With transition-state theory on rev-vdW-DF2//r2SCAN+rVV10, we obtain for the reaction C5H15N2Si* → CH3* + C4H12N2Si* at a full inhibitor layer of tris(dimethylamino)(methyl)silane (bound by SiMe(NMe2)3 → SiC5H15N2* + C2H6N*; 1.3 per nm²) on bare W(110) (1.48 nm² cell) (remark: r2SCAN+rVV10 missed its lab check on layers' densities and losses; a higher saddle may lie on the way; the products may lie far above their lowest places; with estimated vibrations) a common logarithm of the rate coefficient for the reverse process (per second) at 250 °C of 12.3. With optB88-vdW//r2SCAN+rVV10, we obtain for the reaction [C2H3O2]* + CoCp(CO)2 → [C2H3O2]Co(C5H5)(CO)* + CO (CoCp(CO)2 = dicarbonyl(cyclopentadienyl)cobalt) at a full inhibitor layer of acetic acid (bound by AcOH → C2H3O2* + ½ H2; 7.6 per nm²) on bare Ru(0001) surface (cell footprint 1.57 nm²) (remark: not checked against measurements) a ΔE_rxn (separated reactants → adsorbed products) of 1.46 eV and a reaction energy between isolated reactants and isolated products of 1.63 eV. Calculations on the reaction CoCp(CO)2 → Co(CO)2* + C5H5* (CoCp(CO)2 = dicarbonyl(cyclopentadienyl)cobalt) on bare Cu(111) surface (cell footprint 0.88 nm²) with rev-vdW-DF2//r2SCAN+rVV10 (remark: r2SCAN+rVV10 missed its lab check on barriers; a lower path may exist; a structure isn't fully relaxed; its electronic state is in doubt; the path was followed in a higher electronic state; the saddle may be that of another motion) yield an energy barrier with respect to the adsorbed state of 0.62 eV and a saddle-point energy relative to the isolated reactants of -0.29 eV. With transition-state theory on ωB97M-V//r2SCAN+rVV10, we obtain for the reaction C6H12BO3* + H* → C6H13BO3 at a full inhibitor layer of pinacolborane (bound by HBpin + H* → BC6H12O2* + H2; 2.7 per nm²) on amorphous Al2O3 with 7.2 OH per nm² (1.11 nm² cell) (remark: r2SCAN+rVV10 missed its lab check on layers' densities and losses; one patch of a glass that a learned potential made; the slab has a lower form) a forward activation energy from the Arrhenius equation at 250 °C of 0.66 eV, a lg(k_forward/s⁻¹) at 250 °C of 6.7, a common logarithm of the rate coefficient for the reverse process (per second) at 250 °C of 11.2, a −k_B d ln k_des/d(1/T) of the gaseous product at 250 °C of 0.95 eV and a log10[k_des(product) (s⁻¹)] at 250 °C of 8.9. With optB88-vdW//r2SCAN+rVV10, we obtain for TiBr4 adsorbed on a full inhibitor layer of butanethiol (bound by BuSH → C4H9S* + ½ H2; 5.6 per nm²) on bare (100) face of TiN (cell footprint 1.78 nm²) (remark: not checked against measurements; the reference layer relaxed to a lower form) a molecular adsorption energy, E(surface + molecule) − E(surface) − E(molecule) of -0.51 eV. With transition-state theory on r2SCAN+rVV10, we obtain for the reaction [C7H5O2]* + Hf(NMe2)4 → NMe2* + [C7H5O2]Hf(NMe2)3* (Hf(NMe2)4 = tetrakis(dimethylamido)hafnium) at a full inhibitor layer of benzoic acid (bound by PhCOOH + OH* → C7H5O2* + H2O; 5.0 per nm²), less one molecule per cell, on amorphous HfO2 with 6.7 OH per nm² (1.19 nm² cell, gas at 10 Pa) (remark: not checked against measurements; from a constrained structure, not a true saddle; one patch of a glass that a learned potential made; the final products' energy is unknown; with estimated vibrations) a log10(r_net / s⁻¹) per site at 150 °C, competing reactions neglected of -43.2, a log10(r_net / s⁻¹) per site at 250 °C, competing reactions neglected of -36.4 and a log10(r_net / s⁻¹) per site at 350 °C, competing reactions neglected of -31.8. Calculations on the reaction O-H* + Cu(dmap)2 → O-Cu(dmap)* + Hdmap (Cu(dmap)2 = bis(1-dimethylamino-2-propoxo)copper) at a full inhibitor layer of (dimethylamino)trimethylsilane (bound by SiMe3(NMe2) + H* → SiC3H9* + C2H7N; 2.8 per nm²), less one molecule per cell, on a-SiO₂ with an OH site density of 4.1 sites/nm² (cell footprint 1.45 nm²) with r2SCAN+rVV10 (remark: not checked against measurements; an unconfirmed saddle; one patch of a glass that a learned potential made; the slab has a lower form) yield a saddle-point energy relative to the isolated reactants of -0.23 eV and an energy barrier with respect to the adsorbed state of 0.88 eV. Calculations on the reaction Ru(PhEt)* + H2 → Ru(H2)* + PhEt (with the co-reactant's H-H bond parted) on amorphous Si3N4 with 4.3 NH2 and 4.3 NH per nm², carrying the product of Ru(PhEt)(Et-chd) → Ru(PhEt)* + Et-chd (cell footprint 1.16 nm²) with ωB97M-V//r2SCAN+rVV10 (remark: not checked against measurements; a lower path may exist; from a constrained structure, not a true saddle; its edge-sharing tetrahedra may be unusually reactive; one patch of a glass that a learned potential made; the precursor's own reaction is doubtful; the reference surface relaxed to a lower form; the slab has a lower form; the surface rearranged as it relaxed) yield a saddle-point energy relative to the isolated reactants of 1.04 eV. Calculations on the reaction C4H11OSi* → CH3* + C3H8OSi* at a full inhibitor layer of methoxytrimethylsilane (bound by SiMe3(OMe) → SiC4H11O* + ½ H2; 2.6 per nm²) on bare Mo(110) surface (cell footprint 1.54 nm²) with rev-vdW-DF2//r2SCAN+rVV10 (remark: r2SCAN+rVV10 missed its lab check on layers' densities and losses; other bonds change too; the products may lie far above their lowest places) yield an energy of reaction to the adsorbed products of 0.07 eV.